r2SCAN+rVV10 predicts that the reaction O-[C6H12BO2]* + HfCl4 → O-HfCl3* + [C6H12BO2]Cl at a full inhibitor layer of pinacolborane (bound by HBpin + H* → BC6H12O2* + H2; 3.3 per nm²), less one molecule per cell, on a-HfO2 with a surface OH coverage of 6.7 per nm² (lateral cell area: 1.19 nm²) (remark: one patch of a glass that a learned potential made) has a reacting B-Cl distance at the transition state of 1.85 Å, a reacting Hf-O distance at the transition state of 1.98 Å, a reacting B-O distance at the transition state of 2.21 Å and a reacting Hf-Cl distance at the transition state of 2.59 Å.
r2SCAN+rVV10 gives the reaction N-[C6H12BO2]* + HfCl4 → N-HfCl3* + [C6H12BO2]Cl at a full inhibitor layer of pinacolborane (bound by HBpin + H* → BC6H12O2* + H2; 1.7 per nm²) on amorphous Si3N4 film surface with NH2 and NH site densities of 4.3 and 4.3 nm⁻², respectively (lateral cell area: 1.16 nm²) (remark: an unconfirmed saddle; one patch of a glass that a learned potential made; the slab has a lower form) a reacting B-Cl distance at the transition state of 1.85 Å, a reacting Hf-N distance at the transition state of 2.13 Å, a reacting B-N distance at the transition state of 2.28 Å and a reacting Hf-Cl distance at the transition state of 3.78 Å.